PBEsol on r²SCAN+rVV10 geometries run on a shorted capacitor of polar (Pca21) Hf0.5Zr0.5O2 (001) between Ta-ended TaN(111) electrodes, 8 cation planes thick, ordered alloy, rock-salt TaN strained to fit the film, abrupt single-domain model, polarization counted from cubic fluorite, with 1/2 O removed and 1/2 F added for each outermost cation at its top interface, polarized away from the top interface (remark: not checked against measurements; an electrode reconstructed in the reference capacitor) finished: shift of the top interface's electron barrier from the stoichiometric interface's = 0.16 eV
TASK on r²SCAN+rVV10 geometries run on ferroelectric orthorhombic (Pca2_1) Hf0.5Zr0.5O2(111) sandwiched between short-circuited Ir(111) electrodes, 6 cation planes thick, ordered alloy, fcc Ir strained to fit the film, abrupt single-domain model, polarization counted from cubic fluorite, with 1/2 O removed and 1/2 N added for each outermost cation at its top interface, polarized away from the top interface (remark: not checked against measurements) finished: shift of the top interface's electron barrier from the stoichiometric interface's = -0.18 eV
LDA on r²SCAN+rVV10 geometries run on short-circuited SrRuO3/BaTiO3/SrRuO3 (001) capacitor with a tetragonal P4mm film and RuO2-terminated electrodes, 17 cation planes thick, ending in BaO, cubic perovskite SrRuO3 strained to fit the film, abrupt single-domain model, with La in place of all the outermost cations at its top interface, polarized away from the top interface, reached by spontaneous reversal from the opposite polarity (remark: not checked against measurements; sensitive to spin; a band edge is near the Fermi level in r2SCAN+rVV10, so carriers may spill into the film; sensitive to spin in the reference capacitor) finished: shift of the top interface's electron barrier from the stoichiometric interface's (with the stoichiometric capacitor polarized the opposite way) = 0.11 eV
r²SCAN+rVV10 run on shorted metal-ferroelectric-metal structure of Pca2_1 HfO2(001) with Mo(110) as top and bottom electrodes, 8 cation planes thick, bcc Mo strained to fit the film, abrupt single-domain model, polarization counted from cubic fluorite, with 1/2 O removed and 1/2 N added for each outermost cation at its top interface, polarized away from the top interface (remark: not checked against measurements) finished: shift of the top interface's electron barrier from the stoichiometric interface's = 0.15 eV
PBEsol on r²SCAN+rVV10 geometries run on a shorted capacitor of polar (Pca21) HfO2 (001) between Ti-ended TiN(111) electrodes, 8 cation planes thick, rock-salt TiN strained to fit the film, abrupt single-domain model, polarization counted from cubic fluorite, with 1 O removed for each outermost cation at its top interface, polarized away from the top interface (remark: not checked against measurements) finished: shift of the top interface's electron barrier from the stoichiometric interface's = 0.16 eV
r²SCAN+rVV10 run on ferroelectric orthorhombic (Pca2_1) Hf0.5Zr0.5O2(111) sandwiched between short-circuited Pt(111) electrodes, 6 cation planes thick, ordered alloy, fcc Pt strained to fit the film, abrupt single-domain model, polarization counted from cubic fluorite, with 1/2 O removed and 1/2 N added for each outermost cation at its top interface, polarized toward the top interface (remark: not checked against measurements; an electrode reconstructed; an electrode reconstructed in the reference capacitor) finished: shift of the top interface's electron barrier from the stoichiometric interface's = -0.23 eV
RPBE on r²SCAN+rVV10 geometries run on (001)-oriented polar orthorhombic Hf0.5Zr0.5O2 (space group Pca2_1) between short-circuited titanium-terminated TiN(111) electrodes, 8 cation planes thick, ordered alloy, rock-salt TiN strained to fit the film, abrupt single-domain model, polarization counted from cubic fluorite, with 1/2 O removed and 1/2 N added for each outermost cation at its top interface, polarized away from the top interface (remark: not checked against measurements; the film became distorted at an interface; the reference film became distorted at an interface) finished: shift of the top interface's electron barrier from the stoichiometric interface's = 0.18 eV
TASK on r²SCAN+rVV10 geometries run on WZ Al0.67Sc0.33N(0001) between (0001)-oriented ruthenium plates with no voltage across them, 8 cation planes thick, ordered alloy with zigzag chains of the rarer cation, hcp Ru strained to fit the film, abrupt single-domain model, with 1 N added for each outermost cation at its top interface, polarized toward the top interface (remark: not checked against measurements) finished: shift of the top interface's electron barrier from the stoichiometric interface's = 0.29 eV
TASK on r²SCAN+rVV10 geometries run on short-circuited Mo(110)/wurtzite Al0.67Sc0.33N(0001)/Mo(110) capacitor, 8 cation planes thick, ordered alloy with zigzag chains of the rarer cation, bcc Mo strained to fit the film, single domain, with 1/3 O added for each outermost cation at its top interface, polarized away from the top interface (remark: not checked against measurements; an interface reacted) finished: shift of the top interface's electron barrier from the stoichiometric interface's = 0.41 eV
PBEsol on r²SCAN+rVV10 geometries run on a shorted capacitor of polar (Pca21) ZrO2 (111) between Ru(0001) electrodes, 6 cation planes thick, hcp Ru strained to fit the film, abrupt single-domain model, polarization counted from cubic fluorite, with 1/2 O added for each outermost cation at its top interface, polarized away from the top interface (remark: not checked against measurements) finished: shift of the top interface's electron barrier from the stoichiometric interface's = 0.42 eV
RPBE on r²SCAN+rVV10 geometries run on a shorted capacitor of polar (Pca21) Hf0.5Zr0.5O2 (001) between Si-ended CoSi2(001) electrodes, 8 cation planes thick, ordered alloy, fluorite-type CoSi2 strained to fit the film, abrupt single-domain model, polarization counted from cubic fluorite, with 1/2 H added for each outermost cation at its top interface, polarized away from the top interface (remark: not checked against measurements; the electrode is strained by up to 5.1%) finished: shift of the top interface's electron barrier from the stoichiometric interface's = -0.16 eV
LDA on r²SCAN+rVV10 geometries run on a shorted capacitor of polar (Pca21) ZrO2 (001) between Mo(110) electrodes, 8 cation planes thick, bcc Mo strained to fit the film, abrupt single-domain model, polarization counted from cubic fluorite, with 1/2 O removed and 1/2 F added for each outermost cation at its top interface, polarized away from the top interface (remark: not checked against measurements) finished: shift of the top interface's electron barrier from the stoichiometric interface's = -0.01 eV